{"formula": "sphalerite zinc(II) selenide(110)", "case": "terminated by ZnSe over ZnSe", "xc": "r²SCAN", "outward relaxation of surface Zn atoms relative to the slab center [angstrom]": -0.49, "outward relaxation of surface Se atoms relative to the slab center [angstrom]": 0.16}
{"formula": "BiSrO2Br(010)", "sg": "No. 63", "case": "terminated by Br over Sr", "xc": "r²SCAN", "outward relaxation of surface Br atoms relative to the slab center [angstrom]": -0.28}
{"formula": "SrTa2O6", "sg": "Pnma", "case": "(100) surface, ending in 2 O over Sr", "xc": "r²SCAN", "outward relaxation of surface O atoms relative to the slab center [angstrom]": 0.06}
{"formula": "ZrTi2N", "sg": "Cmmm", "case": "(100) surface, ending in ZrTi2N over ZrTi2N", "xc": "r²SCAN", "outward relaxation of surface Ti atoms relative to the slab center [angstrom]": -0.05, "outward relaxation of surface N atoms relative to the slab center [angstrom]": 0.10, "outward relaxation of surface Zr atoms relative to the slab center [angstrom]": -0.10}
{"formula": "InAu2Sm(110)", "sg": "No. 225", "case": "terminated by InAu2Sm over InAu2Sm", "xc": "r²SCAN", "outward relaxation of surface Sm atoms relative to the slab center [angstrom]": 0.00, "outward relaxation of surface Au atoms relative to the slab center [angstrom]": -0.01, "outward relaxation of surface In atoms relative to the slab center [angstrom]": 0.01}
{"formula": "Nb4RbBr11(001)", "sg": "No. 51", "case": "terminated by half a plane of Rb over Br", "xc": "r2SCAN+rVV10", "outward relaxation of surface Rb atoms relative to the slab center [angstrom]": -0.80}
{"formula": "Al2EuGe2(0001)", "sg": "No. 164", "case": "terminated by half a plane of Eu over Ge", "xc": "r²SCAN", "outward relaxation of surface Eu atoms relative to the slab center [angstrom]": -0.26}
{"formula": "ordered Sr0.5Ca0.5CuAs(0001)", "sg": "No. 164", "case": "terminated by half a plane of Sr over CuAs", "xc": "r²SCAN", "remark": "The ionisation energy lies outside the usual range, so it may be wrong", "outward relaxation of surface Sr atoms relative to the slab center [angstrom]": -0.31}
{"formula": "UMn2Si2", "sg": "I4/mmm", "case": "(001) surface, ending in half a plane of U over Si", "xc": "r²SCAN", "outward relaxation of surface U atoms relative to the slab center [angstrom]": -0.36}
{"formula": "C14H28CoN2O12(011)", "sg": "No. 2", "case": "terminated by HO2 over H", "xc": "r2SCAN+U+rVV10", "outward relaxation of surface O atoms relative to the slab center [angstrom]": 0.00, "outward relaxation of surface H atoms relative to the slab center [angstrom]": -0.05}
{"formula": "C22H24CuN4O4(111)", "sg": "No. 2", "case": "terminated by half a plane of H over half a plane of H and H", "xc": "r2SCAN+rVV10", "outward relaxation of surface H atoms relative to the slab center [angstrom]": 0.10}
{"formula": "Ba3Fe2O6", "sg": "I4/mmm", "case": "(001) surface, ending in O over Ba", "xc": "r2SCAN+U", "outward relaxation of surface O atoms relative to the slab center [angstrom]": -0.02}
{"formula": "ordered Hf0.125Ti0.875N(110)", "sg": "No. 225", "case": "terminated by half a plane of Ti4N4 over HfTi3N4", "xc": "r²SCAN", "outward relaxation of surface N atoms relative to the slab center [angstrom]": -0.16, "outward relaxation of surface Ti atoms relative to the slab center [angstrom]": -0.26}
{"formula": "C40 vanadium disilicide(10-11)", "sg": "No. 181", "case": "terminated by half a plane of Si over Si", "xc": "r²SCAN", "outward relaxation of surface Si atoms relative to the slab center [angstrom]": -0.11}
{"formula": "Zr2In2MnS6(001)", "sg": "No. 12", "case": "terminated by half a plane of In over 3 S", "xc": "r²SCAN", "outward relaxation of surface In atoms relative to the slab center [angstrom]": -0.39}
{"formula": "SrNb2O11P2(0001)", "sg": "No. 166", "case": "terminated by half a plane of Sr over O", "xc": "r²SCAN", "outward relaxation of surface Sr atoms relative to the slab center [angstrom]": -0.32}
{"formula": "Co4TiMg(110)", "sg": "No. 216", "case": "terminated by half a plane of Co over MgTiCo2", "xc": "r²SCAN", "outward relaxation of surface Co atoms relative to the slab center [angstrom]": -0.12}
{"formula": "Y3GaO6", "sg": "Cmc21", "case": "(010) surface, ending in 2 O over O and 3 Y", "xc": "r²SCAN", "outward relaxation of surface O atoms relative to the slab center [angstrom]": -0.13}
{"formula": "TcCs2F6(10-10)", "sg": "No. 164", "case": "terminated by Cs over F", "xc": "r²SCAN", "outward relaxation of surface Cs atoms relative to the slab center [angstrom]": -0.16}
{"formula": "Nb3CuO8(001)", "sg": "No. 14", "case": "terminated by O over O", "xc": "r²SCAN", "outward relaxation of surface O atoms relative to the slab center [angstrom]": 0.09}
{"formula": "CuBaP(0001)", "sg": "No. 194", "case": "terminated by half a plane of Ba over CuP", "xc": "r²SCAN", "outward relaxation of surface Ba atoms relative to the slab center [angstrom]": -0.36}
{"formula": "PdNa2O3(001)", "sg": "No. 12", "case": "terminated by half a plane of Na over 3 O", "xc": "r²SCAN", "remark": "The ionisation energy lies outside the usual range, so it may be wrong", "outward relaxation of surface Na atoms relative to the slab center [angstrom]": -0.33}
{"formula": "In2CuCa(100)", "sg": "No. 63", "case": "terminated by In2CuCa over In2CuCa", "xc": "r²SCAN", "outward relaxation of surface Ca atoms relative to the slab center [angstrom]": -0.01, "outward relaxation of surface Cu atoms relative to the slab center [angstrom]": -0.16, "outward relaxation of surface In atoms relative to the slab center [angstrom]": 0.06}
{"formula": "VO2", "sg": "Pbca", "case": "(021) surface, ending in 2 O over 2 V", "xc": "r²SCAN", "outward relaxation of surface O atoms relative to the slab center [angstrom]": 0.03}